β-Si3N4, palladium-for-silicon substitution, charge 0, spin 1, about C1 symmetry, nucleus: N with 2 Si at 1.69 Å and 1 Pd at 1.95 Å, 1.95 Å from the atom with the most spin by DD-PBE0 on HSE06 geometries (remark: the ground state is unsure; the sign means little, as η is near 1) -> e²Qq/h (¹⁴N) -2.15 MHz
single Au adatom on monolayer h-BN under 3% of biaxial tension by transition-state theory on PBEsol (remark: the same calculation in r2SCAN+rVV10 missed its lab check on barriers; the prefactor is assumed, and may be tenfold off; only a scale, as the barrier is under 3 kT) -> rate constant k_hop(25 °C) per path, easiest direction 1.3e+12 s⁻¹, rate constant k_hop(100 °C) per path, easiest direction 2.2e+12 s⁻¹, rate constant k_hop(250 °C) per path, easiest direction 4.4e+12 s⁻¹, rate constant k_hop(400 °C) per path, easiest direction 6.9e+12 s⁻¹
c-In2O3, cobalt-for-indium substitution, charge -1, spin 3/2, on the In site with 6 O at a mean 2.19 Å, about C2 symmetry, nucleus: In with 6 O at 2.15 to 2.21 Å, 3.33 Å from the atom with the most spin, mean of 2 alike by PBEsol on HSE06 geometries -> quadrupolar coupling constant CQ of ¹¹⁵In 143 MHz, net spin within the atom's Voronoi cell -0.002 electrons
a-InZnO (In:Zn = 1:3), In atom (bonded to 5 O at 2.04 to 2.21 Å), defect-free, quenched sample 5 by r2SCAN with semicore states (remark: such values missed their lab check, which had only other elements; a learned potential made the glass; the sign means little, as η is near 1) -> ¹¹⁵In quadrupole coupling C_Q (eQV_zz/h) 329 MHz